Q: What does r2SCAN meta-GGA give for the (10-1) surface of calcium metagermanate wollastonite?
A: The E_vac − E_VBM is 5.97 eV.

Q: What does r2SCAN meta-GGA give for the (01-12) surface of rhombohedral calcium titanate (space group No. 148)?
A: The E_vac − E_VBM is 5.70 eV.

Task: estimate the r2SCAN meta-GGA result for the (11-20) surface of rhombohedral K6CdTl6Pb6 (space group No. 148).
Answer: E_vac − E_VBM 2.29 eV

Task: estimate the r²SCAN+rVV10 result for the (100) surface of cubic BiRhSe (space group No. 198).
Answer: E_vac − E_VBM 4.74 eV